Computed values

Within r2SCAN+rVV10, RuO4 on amorphous Al2O3 (7.2 F per nm²) (intact molecule, surface coverage 0.90 nm^-2) (remark: one small patch, and a learned potential made the glass; the surface is metastable, as it has a lower form) is found to have a shortest bond from adsorbate O to surface Al of 1.98 Å and a largest change in Ru-O bond length on adsorption of 0.048 Å.